DFT results

Within DFT (PBE), a neutral interstitial Li atom in GeSi5 [P3m1] (24 atoms per supercell) is found to have a calculated maximum gap around the Fermi energy of 0.594 eV and a calculated gap between the highest occupied and lowest unoccupied levels of 0.000 eV.